First-principles data

Task: estimate the transition-state theory on r2SCAN+rVV10 result for isolated Ir(ads) on biaxially strained Cu(110) (ε = −3%, compressive) (remark: not checked against measurements; the adatom is metastable, as it's lower once it enters or rearranges the surface; the adatom is partly embedded, or the surface buckles under it; the prefactor is assumed, and may be tenfold off; only a scale, as the barrier is under 3 kT).
Answer: site-exchange rate per path with a top-layer atom, 25 °C 8.8e+11 s⁻¹, site-exchange rate per path with a top-layer atom, 100 °C 1.2e+12 s⁻¹, site-exchange rate per path with a top-layer atom, 250 °C 1.9e+12 s⁻¹ and site-exchange rate per path with a top-layer atom, 400 °C 2.3e+12 s⁻¹